Simulation summary

Q: What does ωB97X-D3(BJ) give for the IrF6·(CH3)3CNH2 adduct preceding gas-phase protolysis to Ir((CH3)3CNH)F5 and HF (2S + 1 = 4)?
A: The H–F distance (bond formed in the reaction) is 1.60 angstrom and the Mayer bond order of the H–F bond formed in the reaction is 0.13.

Task: estimate the ωB97X-D3(BJ) result for the gas-phase reaction HF + cyclo[OSiH2OSiH2OSiH2OSiH2] → HOSiH2OSiH2OSiH2OSiH2F (second reactant: a molecular model of a siloxane ring of four Si; surface modeled: silica).
Answer: length of the first reactant's hydrogen–fluorine bond undergoing reaction 0.93 angstrom, H-F Mayer BO (reacting bond, reactant 1) 0.97, internuclear distance of the reacting Si–O bond in the second reactant 1.63 angstrom, Mayer bond order in reactant 2 of the Si–O bond involved in the reaction 1.12 and Si Hirshfeld charge (reaction site, second reactant) 0.5 e

Q: What does ωB97X-D3(BJ) give for the activated complex in the gas-phase protolytic reaction between IrF6 and CH3OH that yields Ir(CH3O)F5 and HF (quartet path)?
A: The H···F separation in the nascent bond is 0.94 angstrom and the Mayer bond order of the developing hydrogen–fluorine bond is 0.91.

Task: estimate the ωB97X-D3(BJ) result for the NbF5·(CH3)2NNH2 adduct preceding gas-phase protolysis to Nb(CH3N(CH3)NH)F4 and HF (multiplicity = 1).
Answer: H–F distance (bond formed in the reaction) 2.24 angstrom and Mayer bond order of the H–F bond formed in the reaction 0.00

Q: What does ωB97X-D3(BJ) give for the proton-transfer transition state of the gas-phase ligand exchange MoF6 + (CH3)2NNH2 → Mo(CH3N(CH3)NH)F5 + HF (singlet reaction channel)?
A: The H···F separation in the nascent bond is 1.21 angstrom and the Mayer bond order of the developing hydrogen–fluorine bond is 0.42.

Q: What does ωB97X-D3(BJ) give for the reactant complex of the gas-phase reaction MoOF4 + SiH3NHSiH3 → MoO(N(SiH3)2)F3 + HF (singlet; second reactant: a molecular model of an imide bridge; surface modeled: silicon nitride)?
A: The H–F distance (bond formed in the reaction) is 2.58 angstrom and the Mayer bond order of the H–F bond formed in the reaction is 0.00.

Q: What does ωB97X-D3(BJ) give for the gas-phase protolysis HfF4 + CH3OH → Hf(CH3O)F3 + HF?
A: The H-F distance (new bond, second product) is 0.93 angstrom and the H–F Mayer bond order in the second product (new bond) is 0.97.

Q: What does ωB97X-D3(BJ) give for the gas-phase reaction HF + cyclo[CH2SiH2CH2SiH2] → CH3SiH2CH2SiH2F (second reactant: a molecular model of a carbosilane ring of two Si; surface modeled: a low-k organosilicate)?
A: The product H-F distance for the bond that was broken is 3.79 angstrom, the MBO(H···F) for the cleaved bond in the product is 0.00, the distance between the newly bonded H and C atoms in the product is 1.10 angstrom, the BO_Mayer(H–C) of the new bond in the product is 0.93, the distance between the newly bonded Si and F atoms in the product is 1.61 angstrom and the BO_Mayer(Si–F) of the new bond in the product is 1.04.

Task: estimate the ωB97X-D3(BJ) result for the product complex of the gas-phase silylation ZrF4 + SiH4 → Zr(SiH3)F3 + HF (singlet).
Answer: H–F distance (bond formed in the reaction) 0.96 angstrom and Mayer bond order of the H–F bond formed in the reaction 0.83

Q: What does ωB97X-D3(BJ) give for the transition state of the gas-phase reaction MoOF4 + Si(OH)(OSiH3)3 → MoO(OSi(OSiH3)3)F3 + HF (singlet path; second reactant: a molecular model of a lone silanol; surface modeled: silica)?
A: The H···F separation in the nascent bond is 1.21 angstrom and the Mayer bond order of the developing hydrogen–fluorine bond is 0.42.

Q: What does ωB97X-D3(BJ) give for the product complex of the gas-phase reaction WF6 + Si(OH)(CH3)(OSiH3)2 → W(OSi(CH3)(OSiH3)2)F5 + HF (singlet; second reactant: a molecular model of a silanol beside a methyl; surface modeled: a low-k organosilicate)?
A: The H–F distance (bond formed in the reaction) is 0.94 angstrom and the Mayer bond order of the H–F bond formed in the reaction is 0.92.

Task: estimate the ωB97X-D3(BJ) result for the transition state of the gas-phase protolysis TaF5 + (CH3)3CNH2 → Ta((CH3)3CNH)F4 + HF (singlet path).
Answer: H···F separation in the nascent bond 0.94 angstrom and Mayer bond order of the developing hydrogen–fluorine bond 0.92

Task: estimate the ωB97X-D3(BJ) result for the gas-phase silylation TS for HfF4 + SiH4 → Hf(SiH3)F3 + HF (singlet reaction channel).
Answer: H···F separation in the nascent bond 1.06 angstrom and Mayer bond order of the developing hydrogen–fluorine bond 0.59

Q: What does ωB97X-D3(BJ) give for the gas-phase reaction MoOF4 + Si(OH)(OSiH3)3 → MoO(OSi(OSiH3)3)F3 + HF (second reactant: a molecular model of a lone silanol; surface modeled: silica)?
A: The H-F distance (new bond, second product) is 0.93 angstrom and the H–F Mayer bond order in the second product (new bond) is 0.97.

Q: What does ωB97X-D3(BJ) give for the transition state of the gas-phase protolysis TiF4 + HN(CH3)2 → Ti(N(CH3)2)F3 + HF (singlet path)?
A: The H···F separation in the nascent bond is 0.99 angstrom and the Mayer bond order of the developing hydrogen–fluorine bond is 0.79.

Q: What does ωB97X-D3(BJ) give for the prereaction complex for gas-phase formation of WO(HCOO)F3 and HF from WOF4 and HCOOH by protonolysis (multiplicity = 1)?
A: The H–F distance (bond formed in the reaction) is 1.72 angstrom and the Mayer bond order of the H–F bond formed in the reaction is 0.07.